compound	space group	method	result
tetragonal germanium(II) selenide	I4/mmm	DFT (LDA)	density of electronic states g(E) within roughly 0.2 eV on either side of the Fermi level 0.076 states/eV per atom
tetragonal IrFe3	P4/mmm	DFT (LDA)	density of electronic states g(E) within roughly 0.2 eV on either side of the Fermi level 0.799 states/eV per atom; ⟨vF⟩ 3.065 10⁵ m/s; degree of spin polarisation around EF -0.02 %; maximum local spin moment 2.672 μB